Simulation summary

tetragonal Zr$_{4}$NiZn$_{3}$ (space group P4/mmm), (110) surface, 11.5 Å film | PBEsol | electronic density of states near the Fermi level (within about 0.2 eV): 1.060 states/eV per atom
layered perovskite Sr$_{2}$VO$_{4}$, (100) surface, 7.6 Å film | vdW-DF | electronic density of states near the Fermi level (within about 0.2 eV): 0.250 states/eV per atom | spin polarization around the Fermi energy: 74.14 % | largest on-site spin moment: 1.239 Bohr magnetons
monoclinic TaMoN (space group Cm) | PBEsol (remark: doubtful: it relaxed to a cell whose proportions differ from the given one's by over 8%) | electronic density of states near the Fermi level (within about 0.2 eV): 0.594 states/eV per atom | Fermi-surface average of v$_{F}$: 4.029 10⁵ m/s
tetragonal Au$_{2}$AgAl (space group P4/mmm), (110) surface, 4.4 Å film | AM05 | electronic density of states near the Fermi level (within about 0.2 eV): 0.525 states/eV per atom
MgAg3Ga3, (10-11) film, about 13 Å thick (on the ordered crystal's own axes), with Zn for the outermost Ag | WC (remark: doubtful) | electronic density of states near the Fermi level (within about 0.2 eV): 0.347 states/eV per atom
tetragonal LaTa$_{2}$Ru$_{3}$ (space group P4/mmm), (110) surface, 6.6 Å film | r2SCAN | electronic density of states near the Fermi level (within about 0.2 eV): 1.098 states/eV per atom
rhombohedral GST124 (space group R$\bar{3}$m) | r2SCAN | electronic density of states near the Fermi level (within about 0.2 eV): 0.317 states/eV per atom
tetragonal TiNbRu$_{2}$ (space group P4/mmm), (110) surface, 6.5 Å film | PBEsol (remark: doubtful) | electronic density of states near the Fermi level (within about 0.2 eV): 0.833 states/eV per atom
tetragonal TiRhCu$_{2}$ (space group I4/mmm), (100) surface, 7.1 Å film | HSE06 | electronic density of states near the Fermi level (within about 0.2 eV): 0.374 states/eV per atom
tetragonal BaPtIn$_{3}$ (space group P4/nmm), (100) surface, 9.6 Å film | vdW-DF3-opt1 | electronic density of states near the Fermi level (within about 0.2 eV): 0.628 states/eV per atom
orthorhombic Nb$_{8}$Fe (space group Fmmm), (010) surface, 4.8 Å film | HISS | electronic density of states near the Fermi level (within about 0.2 eV): 0.660 states/eV per atom
tetragonal Ir$_{2}$PdGa$_{3}$ (space group P4/mmm) | r²SCAN+D3(BJ)+SOC | electronic density of states near the Fermi level (within about 0.2 eV): 0.219 states/eV per atom
monoclinic Co$_{2}$AgCu$_{2}$Al$_{5}$ (space group Cm), (010) surface, 6.0 Å film | HSE06 | electronic density of states near the Fermi level (within about 0.2 eV): 0.332 states/eV per atom
hexagonal La$_{2}$RhAs$_{2}$ (space group P6$_{3}$/mmc), (11$\bar{2}$0) surface, 6.4 Å film | r2SCAN | electronic density of states near the Fermi level (within about 0.2 eV): 0.814 states/eV per atom
orthorhombic V$_{11}$Co (space group Immm), (001) surface, 18.4 Å film | r²SCAN+rVV10 | electronic density of states near the Fermi level (within about 0.2 eV): 1.205 states/eV per atom
rhombohedral La$_{5}$As$_{4}$Bi (space group R$\bar{3}$m) | PBEsol | electronic density of states near the Fermi level (within about 0.2 eV): 0.215 states/eV per atom | Voigt–Reuss–Hill shear modulus: 36.84 GPa | polycrystalline Young's modulus (Hill): 93.47 GPa | C$_{11}$: 112.0 GPa | C$_{12}$: 36.79 GPa | C$_{13}$: 51.68 GPa